Calculated properties

Crystal, Space group, System, Theory, Result
silver tin selenide (Ag2Sn3Se4), "C2/m, no. 12", -, r2SCAN+rVV10, electron effective mass at 6° from the c axis 0.75 m₀; electron effective mass perpendicular to that direction 0.17 m₀
potassium sodium cerium sulfide (K4NaCe3S8), "R-3m, no. 166", -, r2SCAN+rVV10, largest sphere-integrated spin magnetic moment 0.39 Bohr magnetons
zirconium titanium germanide (Zr3Ti2Ge3), "P6_3/mcm, no. 193", -, DFT-r2SCAN, shortest Ti–Ti bond length 2.70 Å; shortest Zr–Ge distance 2.74 Å
Ti2AgAl3, R-3m, -, DFT-r2SCAN, formation energy -0.3 eV atom⁻¹
potassium gadolinium telluride (KGdTe4), "P4/nbm, no. 125", -, r2SCAN+rVV10, antiferromagnetic ordering temperature 2.9 K; magnetic ordering temperature in the mean-field approximation 7.5 K; Curie-Weiss temperature θCW -16 K; spin-wave bandwidth 0.86 meV; spin-wave velocity along the fastest direction 0.63 km s⁻¹
sodium strontium tantalum sulfide (Na3Sr2TaS6), "C2/m, no. 12", -, DFT-r2SCAN, hull distance 47 meV/atom; E_coh 4.39 eV atom⁻¹; ρ 3.64 g/cm3; ΔHf (incl. SOC) -1.677 eV atom⁻¹
intermetallic HfTa2Mo3, "P4/mmm, no. 123", -, DFT-r2SCAN, shortest Ta–Mo distance 2.77 Å; shortest Hf–Mo distance 2.87 Å
N2TeS2, "C2/m, no. 12", -, r2SCAN+rVV10, calculated band gap 0.8 eV
intermetallic Ni3IrGa4, "I4/mmm, no. 139", -, DFT-r2SCAN, shortest Ni–Ga distance 2.46 Å; shortest Ir–Ga distance 2.58 Å
intermetallic Sc2CrFe3, "P6_3/mmc, no. 194", -, DFT-r2SCAN, real part ε1 of the complex permittivity for 633 nm light 0.07; imaginary part of the dielectric constant at a wavelength of 633 nm 22
potassium cerium indium bromide (KCeIn2Br6), "R3, no. 146", -, r2SCAN+U, hull distance 43 meV/atom; ρ 3.71 g/cm3
silver copper chloride (Ag3CuCl8), "C2/m, no. 12", -, r2SCAN+U+rVV10, average Ag Bader charge 0.83 e; average Cu Bader charge 1.01 e; average Cl Bader charge -0.44 e
C16H14O2, P21212, -, r2SCAN+rVV10, electron effective mass me* along the c direction 3.4 m₀; conduction-band effective mass along a 3.5 m₀; conduction-band effective mass along b 5.1 m₀
ordered K0.8Na0.2H, "R-3m, no. 166", -, DFT-r2SCAN, average electron effective mass 0.54 m₀
intermetallic Zr2Pd3Pt4, "C2/m, no. 12", -, DFT-r2SCAN, λ_dip (reflectance) 400 nm; dip reflectivity R_dip 50 %
tantalum chromium silicide (Ta4CrSi3), "I4/mcm, no. 140", -, DFT-r2SCAN, total magnetic moment per atom 0.0 μB/atom
intermetallic Mg3Au, "P6_3cm, no. 185", -, DFT-r2SCAN, average volume of magnesium atoms by Bader partitioning 7.8 Å3; average volume of gold atoms by Bader partitioning 56.1 Å3
palladium aluminum antimonide (Pd12AlSb3), "P4/mmm, no. 123", -, DFT-r2SCAN, Sb 5p orbital occupancy per atom 3.0; normalized first moment of the occupied Sb 5p projected density of states about EF -5.12 eV
intermetallic Sr2NiRh4Sn3, "P-4m2, no. 115", -, DFT-r2SCAN, formation energy -0.5 eV atom⁻¹
ordered Ba0.5Sr2.5As2, "C2/m, no. 12", -, r2SCAN+SOC, VB spin splitting 0.00 meV; VB spin-splitting coefficient α 0.00 eV Å; conduction-electron spin splitting 0.00 meV; conduction band spin splitting parameter αc 0.00 eV Å
Ag4In3Sn2, C2/m, -, DFT-r2SCAN, "absorption cross section per particle volume (C_abs/V) for a small sphere immersed in water, 400 to 700 nm 11 μm²/μm³; absorption cross section per particle volume (C_abs/V) for a small sphere immersed in water, 700 to 1350 nm 2.4 μm²/μm³"
Mg2ZrPt9, P4/mmm, -, DFT-r2SCAN, N(EF) with SOC 0.75 per eV per atom; cohesive energy Ec including the spin-orbit interaction 5.39 eV atom⁻¹
intermetallic Hf2Co3Zn2, "C2/m, no. 12", -, DFT-r2SCAN, average Hf Bader charge 1.42 e; average Co Bader charge -0.82 e; average Zn Bader charge -0.20 e
intermetallic PuCoGa, "P-62m, no. 189", -, DFT-r2SCAN, N(EF) with SOC 1.02 per eV per atom
intermetallic Sc2Ru2Al, "Immm, no. 71", 99Ru nuclear gamma resonance (NGR) spectrum, DFT-r2SCAN, isomeric shift of ruthenium referred to Ru metal 0.13 mm/s; nuclear quadrupole coupling constant of ruthenium -0.88 mm/s; Ru-site Vzz -11.3 ×10²¹ V/m²; (Vxx − Vyy)/Vzz at the Ru site 0.40
sodium thallium tungsten fluoride (NaTlWF6), "P-31c, no. 163", -, r2SCAN+U, cell volume per atom 19 Å3/atom
rubidium sodium copper chloride (Rb2NaCuCl6), "Fm-3m, no. 225", -, r2SCAN+rVV10 shifted to the HSE06 gap, refractive index in the long-wavelength limit 2.06; ε_inf 4.26; n at 589 nm 3.17; absorption threshold for vertical transitions at α = 1 μm⁻¹ 1.60 eV; calculated onset–gap separation (E_onset − E_gap) 0.18 eV; absorption threshold for vertical transitions at α = 10 μm⁻¹ 1.91 eV
intermetallic ScHfAg6, "Pmm2, no. 25", -, DFT-r2SCAN, Sc 3d orbital occupancy per atom 1.9; normalized first moment of the occupied Sc 3d projected density of states about EF -2.15 eV; Hf 5d orbital occupancy per atom 3.2; normalized first moment of the occupied Hf 5d projected density of states about EF -2.39 eV; Ag 4d orbital occupancy per atom 9.8; normalized first moment of the occupied Ag 4d projected density of states about EF -5.27 eV
rhodium bismuth antimonide (Rh4BiSb12), "Im-3, no. 204", -, DFT-r2SCAN, Rh 4d contribution to N(EF) in states per eV per Rh atom 0.13; Bi 6s contribution to N(EF) in states per eV per Bi atom 0.015; Bi 6p contribution to N(EF) in states per eV per Bi atom 1.40; Sb 5s contribution to N(EF) in states per eV per Sb atom 0.025; Sb 5p contribution to N(EF) in states per eV per Sb atom 0.17
C6H8O4, P-1, -, r2SCAN+rVV10, "C 2p orbital occupancy per atom 2.6; carbon 2p band centre (filled states only, valence band top at zero) -4.39 eV; H 1s orbital occupancy per atom 0.7; hydrogen 1s band centre (filled states only, valence band top at zero) -4.74 eV; O 2p orbital occupancy per atom 4.4; oxygen 2p band centre (filled states only, valence band top at zero) -3.01 eV"
intermetallic BaPd3Pt2, "P6/mmm, no. 191", -, DFT-r2SCAN, product of resistivity and electron mean free path along the least favourable axis 19.5 ×10⁻¹⁶ Ω m²
A15 IrTi3, -, -, DFT-r2SCAN, unscreened plasma energy of the conduction electrons 3.28 eV; ħω of the lowest plasmon 10.46 eV; localised surface plasmon Q factor (−ε1/ε2) for 633 nm light 0.20; absorptance averaged over the solar spectrum in the opaque limit 38 %; daylight transmittance of a 10 nm film 18 %; average interband ε₂ between 800 and 2500 nm 51